Ti2W7 (P-3m1)
functional: r2SCAN
crystal density: 16.07 g/cm³
mean nearest-neighbour (NN) spacing: 2.697 Å
unit cell dimension a: 4.487 Å
length of lattice vector c: 8.193 Å
mean Ti-site bond distance (CN = 14): 2.923 Å

Al1 Ge2 Mo2 Ni3 W1 (#6)
functional: r2SCAN
crystal density: 9.990 g/cm³
mean nearest-neighbour (NN) spacing: 2.418 Å
unit cell dimension a: 6.117 Å
lattice constant b: 3.710 Å
length of lattice vector c: 6.121 Å
angle β between the conventional lattice vectors a and c: 120.0 degrees

Co7Ni (Fm-3m)
functional: r2SCAN
crystal density: 9.099 g/cm³
mean nearest-neighbour (NN) spacing: 2.477 Å
unit cell dimension a: 7.007 Å
mean Ni-site bond distance (CN = 12): 2.477 Å

C1 Pb1 V3 (#63)
functional: r2SCAN
crystal density: 8.617 g/cm³
mean nearest-neighbour (NN) spacing: 2.179 Å
unit cell dimension a: 3.140 Å
lattice constant b: 11.60 Å
length of lattice vector c: 7.876 Å
mean Pb-site bond distance (CN = 8): 2.874 Å

Cu1 Pt12 Ti3 (#123)
functional: r2SCAN
crystal density: 17.76 g/cm³
mean nearest-neighbour (NN) spacing: 2.726 Å
unit cell dimension a: 3.911 Å
length of lattice vector c: 15.57 Å
mean Ti-site bond distance (CN = 12): 2.762 Å

Hf2 In4 O12 Pb1 (#1)
functional: r2SCAN
crystal density: 8.489 g/cm³
mean nearest-neighbour (NN) spacing: 2.089 Å
unit cell dimension a: 6.248 Å
lattice constant b: 6.258 Å
length of lattice vector c: 6.368 Å
mean Pb-site bond distance (CN = 6): 2.215 Å

AsS (Fm-3m)
functional: rev-vdW-DF2
crystal density: 4.628 g/cm³
mean nearest-neighbour (NN) spacing: 2.677 Å
unit cell dimension a: 5.355 Å
minimum distance from As to any other atom: 2.677 Å
measured: AsS (realgar, P21/c): density = 3.48 g/cm³

scandium oxyiodide (#59)
functional: r2SCAN+D3(BJ)
crystal density: 4.507 g/cm³
mean nearest-neighbour (NN) spacing: 2.352 Å
unit cell dimension a: 3.705 Å
lattice constant b: 3.978 Å
length of lattice vector c: 9.393 Å
mean I-site bond distance (CN = 2): 2.875 Å

Cu5 F8 In1 (#12)
functional: HSE06
crystal density: 4.547 g/cm³
mean nearest-neighbour (NN) spacing: 1.936 Å
unit cell dimension a: 10.00 Å
lattice constant b: 6.672 Å
length of lattice vector c: 7.376 Å
angle β between the conventional lattice vectors a and c: 119.9 degrees

KSrP (P4/nmm)
functional: HSE06
crystal density: 2.424 g/cm³
mean nearest-neighbour (NN) spacing: 3.077 Å
unit cell dimension a: 5.348 Å
length of lattice vector c: 7.554 Å
mean P-site bond distance (CN = 5): 3.060 Å

Mn3 Mo1 Te4 (#215)
functional: PBEsol
remark: doubtful
crystal density: 6.433 g/cm³
mean nearest-neighbour (NN) spacing: 2.602 Å
unit cell dimension a: 5.839 Å
mean Mn-site bond distance (CN = 4): 2.589 Å

Sn2PbCdSe4 (Cmmm)
functional: r2SCAN
crystal density: 6.795 g/cm³
mean nearest-neighbour (NN) spacing: 2.941 Å
unit cell dimension a: 8.453 Å
lattice constant b: 11.96 Å
length of lattice vector c: 4.220 Å
mean Se-site bond distance (CN = 6): 2.989 Å